With harmonic transition-state theory on r2SCAN+rVV10//rev-vdW-DF2, we obtain for the elementary step BHOC(CF3)(CHC(CF3)(O))* → BOC(CF3)(CHC(CF3)(O))* + H* over the Rh(211) slab (remark: the same calculation in rev-vdW-DF2 missed its lab check on barriers; the slab's lower magnetic state isn't used) a log10 k_fwd (s⁻¹) at 200 °C of 12.1, a log10 k_fwd (s⁻¹) at 300 °C of 12.3, a log10 k_fwd (s⁻¹) at 400 °C of 12.4 and a log10 of the backward rate constant in site⁻¹ s⁻¹ at 300 °C and unit coverages of 4.6.
With harmonic transition-state theory on rev-vdW-DF2, we obtain for the elementary step AlH(CH3)2Br* → Al(CH3)2Br* + H* at the Al/Sc-terminated (111) surface of Al3Sc (remark: this method missed its lab check on barriers; only an estimate, as no saddle converged) a log10 k_fwd (s⁻¹) at 200 °C of 13.0, a log10 k_fwd (s⁻¹) at 300 °C of 13.0, a log10 k_fwd (s⁻¹) at 400 °C of 12.9 and a log10 of the backward rate constant in site⁻¹ s⁻¹ at 300 °C and unit coverages of 11.0.